Computed values

We ran DFT-r2SCAN on BaIn2ZrSe6 [P-1] and found that its ρ is 5.01 g/cc, its E_hull (compound itself excluded from the hull) is 44 meV atom⁻¹ and its cohesion energy is 4.09 eV per atom.